{"compound": "GaAs", "system": "Te–Cu complex (TeAs–CuGa), charge -1, atom: Cu with 3 As at 2.34 Å and 1 Te at 2.56 Å, part of the defect", "method": "PBEsol ΔSCF on r2SCAN geometries", "remark": "such values missed their lab check, which had only other elements; one k-point can split like atoms by about 0.3 eV", "Cu 2p core-level shift with respect to Cu_Ga in the -2 charge state [eV]": 0.35}